Simulation summary

We ran r2SCAN+U on CaLa3Al6Th2O18 (P321) and found that its theoretical density is 7.06 g cm⁻³, its decomposition energy ΔE_d (compound minus competing phases) is 76 meV atom⁻¹ and its DOS at E_F is 0.16 per eV per atom.

We ran optB86b-vdW on orthorhombic Hf3HSe2 (Imm2) and found that its theoretical density is 11.07 g cm⁻³ and its DOS at E_F is 0.365 per eV per atom.

When orthorhombic VTe3 (Cmcm) is calculated with r2SCAN+rVV10, the theoretical density is 7.14 g cm⁻³, the decomposition energy ΔE_d (compound minus competing phases) is 162 meV atom⁻¹, the E_coh per atom is 3.36 eV/atom and the DOS at E_F is 0.38 per eV per atom.

When ScCrO4Cl (P-1) is calculated with DFT-r2SCAN, the theoretical density is 3.26 g cm⁻³ and the E_coh per atom is 5.27 eV/atom.